DFT results

r²SCAN gives LaYMgAg in F$\bar{4}$3m a D(E$_{F}$) of 1.03 per eV per atom.
r²SCAN gives Ta$_{3}$AsSe$_{3}$ in P6$_{3}$/m a D(E$_{F}$) of 0.35 per eV per atom.
r²SCAN predicts that Y$_{5}$Rh$_{4}$Pt in P4/mmm has a D(E$_{F}$) of 0.48 per eV per atom.
r²SCAN gives BaAgAu$_{2}$Ga in I$\bar{4}$m2 a D(E$_{F}$) of 0.38 per eV per atom.
r²SCAN predicts that Sr$_{4}$InP in P4/mmm has a D(E$_{F}$) of 0.45 per eV per atom.
r2SCAN+rVV10 gives Ba$_{5}$LaTe$_{6}$ in C2/m a D(E$_{F}$) of 0.27 per eV per atom.
r²SCAN predicts that Cu$_{5}$ZnP in P4/mmm has a D(E$_{F}$) of 0.33 per eV per atom.
r²SCAN predicts that Sc$_{2}$MgAg in P4/mmm has a D(E$_{F}$) of 0.42 per eV per atom.
r2SCAN+rVV10 predicts that La$_{4}$CSeS$_{2}$ in P2/m has a D(E$_{F}$) of 0.33 per eV per atom.
r²SCAN predicts that La$_{2}$Zn$_{2}$Ge$_{3}$ in Cmcm has a D(E$_{F}$) of 0.45 per eV per atom.
r²SCAN gives La$_{2}$Mg$_{4}$NiAg in Amm2 a D(E$_{F}$) of 0.49 per eV per atom.
r²SCAN predicts that CoPtGa2 in P4/mmm has a D(E$_{F}$) of 0.33 per eV per atom.